First-principles data

* Ba2PdO2F2 (I4/mmm), K_Ba center, 1-in-10 replacement: BLYP mean density of states in a window of roughly ±0.4 eV centred on E_F 0.482 states/eV per atom
* Ca3AlO (Pm-3m), Fe_Al center, x_Fe = 12.5%: DFT-PBEsol (remark: doubtful: the run may have ended in a false, metastable or unconverged electronic or spin state) mean density of states in a window of roughly ±0.4 eV centred on E_F 0.632 states/eV per atom, DOS spin polarization near E_F -20.67 %, total spin moment m_s of the cell 1.307 μ_B, maximum local spin moment 2.559 μ_B
* TiBi4 (C2/c), Zr_Ti center, 1-in-6 replacement: DFT-PBEsol mean density of states in a window of roughly ±0.4 eV centred on E_F 0.769 states/eV per atom
* CuHf2Bi3 (P-4m2), Ge_Bi center (8-fold site), 1-in-12 replacement: MS1 mean density of states in a window of roughly ±0.4 eV centred on E_F 0.590 states/eV per atom
* Ti4AlSiC2 (P-6m2), neutral V_Ti center (site 1 of 2), 32 atoms per supercell: r2SCAN+rVV10 mean density of states in a window of roughly ±0.4 eV centred on E_F 0.404 states/eV per atom
* Hf2CoAl8 (P4/mmm), neutral V_Al center (site 3 of 3), 33 atoms per supercell: DFT (r2SCAN) mean density of states in a window of roughly ±0.4 eV centred on E_F 0.347 states/eV per atom
* tantalum disilicide (P3_112), vanadium substituting for Si, 1-in-18 replacement: r2SCAN+SOC mean density of states in a window of roughly ±0.4 eV centred on E_F 0.321 states/eV per atom
* Zr2PtGe2 (C2/m): DFT (r2SCAN) mean density of states in a window of roughly ±0.4 eV centred on E_F 0.433 states/eV per atom, polycrystalline shear modulus in the Voigt-Reuss-Hill approximation 68.31 GPa, VRH-averaged elastic modulus E 178.7 GPa, Hill-averaged Poisson ratio 0.308, longitudinal acoustic velocity (polycrystalline average) 5.075 km/s, polycrystalline transverse sound velocity 2.672 km/s
* Sc3In2Al (P4/mmm), Cd_In center, 1-in-8 replacement: hybrid DFT (HSE06) mean density of states in a window of roughly ±0.4 eV centred on E_F 0.577 states/eV per atom
* Ta3Nb5Co8 (Cm): r2SCAN+rVV10 mean density of states in a window of roughly ±0.4 eV centred on E_F 0.649 states/eV per atom
* LuPtAl (Pnma): hybrid DFT (HSE06) mean density of states in a window of roughly ±0.4 eV centred on E_F 0.351 states/eV per atom
* Co5Ni3 (Cmmm): DFT (r2SCAN) mean density of states in a window of roughly ±0.4 eV centred on E_F 0.882 states/eV per atom, DOS spin polarization near E_F -70.06 %, maximum local spin moment 1.982 μ_B
* Fe5Co2Ni (I4/mmm), neutral V_Co center, 32 atoms per supercell: DFT-PBEsol mean density of states in a window of roughly ±0.4 eV centred on E_F 0.892 states/eV per atom, DOS spin polarization near E_F -52.47 %, total spin moment m_s of the cell 67.69 μ_B, maximum local spin moment 2.763 μ_B
* Fe6Co2Pd3Ni (P4mm), Cu substituting for Co (site 2 of 2), 25% Cu: optB88-vdW mean density of states in a window of roughly ±0.4 eV centred on E_F 0.853 states/eV per atom, DOS spin polarization near E_F -51.49 %, total spin moment m_s of the cell 40.38 μ_B, maximum local spin moment 2.815 μ_B
* CoPdNiSi6 (P3m1), neutral Pd_Co center, 36 atoms per supercell: DFT-PBEsol mean density of states in a window of roughly ±0.4 eV centred on E_F 0.241 states/eV per atom
* RuRh4Al5 (P4/mmm): optB88-vdW mean density of states in a window of roughly ±0.4 eV centred on E_F 0.262 states/eV per atom
* SrCa2MgAu4 (R-3m): DFT (r2SCAN) mean density of states in a window of roughly ±0.4 eV centred on E_F 0.513 states/eV per atom
* NiAgIn4 (P4/mmm), neutral In_Ni center, 24 atoms per supercell: hybrid DFT (HSE06) mean density of states in a window of roughly ±0.4 eV centred on E_F 0.297 states/eV per atom
* Ta4BiS7 (C2/m), short dopant–dopant distance: HSE12s mean density of states in a window of roughly ±0.4 eV centred on E_F 0.425 states/eV per atom
* MAX-phase Ti2GaN, C_N center, x_C = 25%: optPBE-vdW mean density of states in a window of roughly ±0.4 eV centred on E_F 0.453 states/eV per atom
* Fe3Co5Ni2 (Cm): BEEF-vdW mean density of states in a window of roughly ±0.4 eV centred on E_F 1.086 states/eV per atom, DOS spin polarization near E_F -51.51 %, maximum local spin moment 2.455 μ_B
* MgPd2Au5 (Pbam), neutral Mg_Pd center, 32 atoms per supercell: hybrid DFT (HSE06) mean density of states in a window of roughly ±0.4 eV centred on E_F 0.228 states/eV per atom
* La2Au4Ga3Si (P-4m2): r2SCAN+SOC mean density of states in a window of roughly ±0.4 eV centred on E_F 0.458 states/eV per atom
* ScPd4CuGa2 (P4/mmm): DFT (r2SCAN) mean density of states in a window of roughly ±0.4 eV centred on E_F 0.468 states/eV per atom
* Pt3Ni3Ge4 (Amm2), neutral V_Ge center (next to 4 Ni and 4 Pt), 30 atoms per supercell: DFT-PBEsol mean density of states in a window of roughly ±0.4 eV centred on E_F 0.447 states/eV per atom
* MnTi3C2As2 (P3m1): hybrid DFT (HSE06) mean density of states in a window of roughly ±0.4 eV centred on E_F 0.313 states/eV per atom, DOS spin polarization near E_F -25.99 %, maximum local spin moment 3.030 μ_B
* Nb2Ru3Ni3Al4 (P1), neutral Ni_Ru center (site 2 of 3), 36 atoms per supercell: DFT-PBEsol (remark: doubtful: it relaxed to a cell whose proportions differ from the given one's by over 8%) mean density of states in a window of roughly ±0.4 eV centred on E_F 0.593 states/eV per atom
* Sr2Zn6Sn3 (P31m), neutral Sr_Sn center, 33 atoms per supercell: HISS+SOC mean density of states in a window of roughly ±0.4 eV centred on E_F 0.192 states/eV per atom
* TaNbC2 (R3m), neutral C vacancy (site 2 of 2), 28-atom cell: DFT (r2SCAN) mean density of states in a window of roughly ±0.4 eV centred on E_F 0.251 states/eV per atom
* K3ZnF6 (P-1): PBEsol+D3(BJ)+U mean density of states in a window of roughly ±0.4 eV centred on E_F 1.489 states/eV per atom
* Zr6RhSb2 (P31m): DFT-PBEsol mean density of states in a window of roughly ±0.4 eV centred on E_F 0.810 states/eV per atom
* Ga3N2As (P3m1), Si_Ga center (site 3 of 6), 1-in-18 replacement: DFT-PBEsol mean density of states in a window of roughly ±0.4 eV centred on E_F 0.212 states/eV per atom